Simulation summary

La5Bi4Se (space group Immm), (010) surface by r2SCAN+rVV10 → surface energy 0.63 J/m²
Ba3Ag4Cd4 (space group Immm, #71), (100) surface plane by r²SCAN → surface energy 0.59 J/m²
Hf5ZnSb3 (space group P63/mcm), (0001) surface by r²SCAN → surface energy 1.55 J/m²
Mg3Rh3Ga (space group Cmmm), (100) surface by r²SCAN → surface energy 1.45 J/m²
V2Te2O9 (space group Fdd2), (100) surface by r2SCAN+rVV10 (remark: perhaps lowered by a distortion) → surface energy 0.66 J/m²
TbNi3Cu2 (space group P6/mmm, #191), (21-30) surface plane, spin polarisation off by r²SCAN → surface energy 1.98 J/m²
MgHf2Ni9 (space group R-3m), (10-11) surface by r²SCAN → surface energy 2.30 J/m²
Sc4HfN5 (space group I4/mmm), (112) surface by r²SCAN → surface energy 1.84 J/m²
CaCu3Ir4O12 (space group Im-3, #204), (321) surface plane by r²SCAN → surface energy 1.51 J/m²
SrGa5 (space group P6/mmm, #191), (20-21) surface plane by r2SCAN+rVV10 (remark: perhaps lowered by a distortion) → surface energy 0.66 J/m²
La2Bi (space group I4/mmm, #139), (112) surface plane by r²SCAN → surface energy 0.71 J/m²
AlSiCN (space group Pmc21, #26), (160) surface plane by r²SCAN → surface energy 2.60 J/m²
CdIn4P4S (space group R3m, #160), (11-20) surface plane by r²SCAN → surface energy 0.67 J/m²
Cd4Te3Se (space group Pmm2), (010) surface by r2SCAN+rVV10 → surface energy 0.38 J/m²
Zr2Zn3Al (space group Pmm2), (102) surface by r²SCAN → surface energy 1.63 J/m²
Y3Tl (space group P63/mmc), (10-10) surface by r²SCAN → surface energy 0.96 J/m²
Ba2CuO2I (space group P21/m, #11), (210) surface plane by r2SCAN+rVV10 → surface energy 0.45 J/m²
PdBi (space group P63/mmc, #194), (21-30) surface plane by r2SCAN+rVV10 → surface energy 0.99 J/m²
CdSiP2 chalcopyrite, (103) surface plane by r2SCAN+rVV10 → surface energy 1.08 J/m²
AuCd8In15Ge8As32 (space group I-4, #82), (101) surface plane by r2SCAN+rVV10 → surface energy 0.79 J/m²
Ir3Si5 (space group P21/c), (021) surface by r²SCAN → surface energy 1.83 J/m²
Hf4AlC3 (space group P63/mmc, #194), (10-11) surface plane by r²SCAN → surface energy 2.31 J/m²
ScPd3Au2 (space group Cmmm, #65), (151) surface plane by r²SCAN → surface energy 1.42 J/m²
Pd4Au (space group I4/m, #87), (121) surface plane by r²SCAN → surface energy 1.41 J/m²